Q: What does GW (G0W0 from r2SCAN) give for Ba2CaPd3O6 (Fmmm)?
A: The calculated widest DOS gap near the Fermi level E_F is 2.567 eV and the calculated ε(lowest unoccupied) − ε(highest occupied) is 2.567 eV.

Q: What does hybrid DFT (HSE06) give for a (001)-oriented surface of Ba2Rh (P4_2/mnm) (11.4 Å thick layer)?
A: The density of states N(E) averaged over approximately E_F ± 0.2 eV is 0.766 states/eV per atom.